Computed values

At the r2SCAN+rVV10 level, tetragonal magnesium cadmium zinc selenide (MgCdZn2Se4) (#121) shows a net spin moment of 0.00 μB per atom.

At the r2SCAN+rVV10 level, orthorhombic barium silver selenide (BaAg4Se3) (#63) shows a net spin moment of 0.00 μB per atom.

At the DFT-r2SCAN level, CaMg4Ir (Cmcm) shows a net spin moment of 0.00 μB per atom.

According to r2SCAN+U, tetragonal zinc vanadium oxide (ZnV2O4) (#88) has a net spin moment of 0.00 μB per atom.

At the r2SCAN+rVV10 level, orthorhombic KNd(CO3)2 (#31) (remark: 4f moments left out) shows a net spin moment of 0.00 μB per atom.

According to DFT-r2SCAN, orthorhombic barium gallium germanide (Ba2GaGe) (#38) (remark: the magnetic order is undecided) has a net spin moment of 0.15 μB per atom.

According to DFT-r2SCAN, orthorhombic perovskite MgGeO3 has a net spin moment of 0.00 μB per atom.

According to r2SCAN+rVV10, Rb2U3O8(TeO3)2 (P-1) has a net spin moment of 0.00 μB per atom.

According to HSEsol, pyrite-type CdSe2 (#205) has a net spin moment of 0.00 μB per atom.

At the r2SCAN+U level, trigonal Ni4B2S6O25 (#147) (remark: the magnetic order is undecided) shows a net spin moment of 0.22 μB per atom.

At the DFT-r2SCAN level, double perovskite Ca2InTaO6 shows a net spin moment of 0.00 μB per atom.

According to HSEsol, orthorhombic TaIBr4 (#59) has a net spin moment of 0.00 μB per atom.